DFT results

crystal  symmetry  functional  spin magnetic moment of Ti [μB]
corundum-type Ti2O3  R-3c  DFT (PBE)  0.00